* monoclinic GaAl5P6 in Cm, no. 8, -1.6% uniaxial strain along [010]: HSE06@PBE calculated smallest direct gap 2.422 eV